Simulation summary

When Co7Th2 (#194) is calculated with r2SCAN, the absolute local spin moment on Th including SOC is 0.29 μ_B and the net spin moment with SOC is 8.22 μB per formula unit.